Computed values

According to r²SCAN+rVV10, Rb2TlAs2Cl9 (P-3m1) has an average volume per atom of 27.2 Å^3/atom.